With PET-OMat-S (machine-learned potential), we obtain for Mg substituting for Al (Mg_Al) (next to 2 P and 2 Sb) in Al₂Ga₆P₇Sb (space group P1) (1 in 4) a substitutional energy of 0.38 eV.
With r2SCAN, we obtain for W substituting for Mo in TaNbMoCr (space group F-43m) (1 in 8) a substitutional energy of 0.22 eV.
Calculations on Mn substituting for Cu (Mn_Cu) in Al₂CuTi₃ (space group P2/m) (1 in 4) with r2SCAN yield a substitutional energy of 0.49 eV.
Calculations on Sc substituting for Hf (Sc_Hf) (site 2 of 2) in NbTa₂Hf₃C₆ (space group P-3m1) (1 in 9) with vdW-DF2 (remark: doubtful) yield a substitutional energy of -0.06 eV.
Calculations on Se substituting for Ru (Se_Ru) in FeSi-type ruthenium monosilicide (space group P2₁3) (1 in 16) with MS1 (remark: doubtful: it includes the strain energy of another functional's geometry) yield a substitutional energy of 4.35 eV.
Calculations on Pb substituting for Al (Pb_Al) (site 1 of 2) in Al₂InP₃ (space group R3) (1 in 16) with PBEsol (remark: doubtful) yield a substitutional energy of 2.55 eV.
With r2SCAN, we obtain for Te substituting for Se (Te_Se) (next to 4 Cd) in ZnCd₂S₂Se (space group R3) (1 in 4) a substitutional energy of 0.83 eV.
Calculations on S substituting for Se (S_Se) in SrSeO₃ (strontium selenite) (space group Pnma) (1 in 8) with r2SCAN yield a substitutional energy of -1.52 eV.
Calculations on Pb substituting for Sn in Sr4SnO6 (space group R-3c) (1 in 4) with SevenNet-l3i5 (machine-learned potential) yield a substitutional energy of 2.50 eV.
Calculations on Hf substituting for Ca (Hf_Ca) in Cu₃Ca (space group R-3m) (1 in 8) with SCAN+rVV10 (remark: doubtful: it includes the strain energy of another functional's geometry) yield a substitutional energy of 1.19 eV.
Calculations on Ni substituting for Co (11-fold site) in CaCo6As4 (space group P-6m2) (1 in 18) with r²SCAN+rVV10 yield a substitutional energy of -0.26 eV.
Calculations on Mg substituting for In (Mg_In) (8-fold site) in In₃Zn₈La₃ (space group C2/m) (1 in 6) with MACE-MPA-0 (machine-learned potential) yield a substitutional energy of 0.18 eV.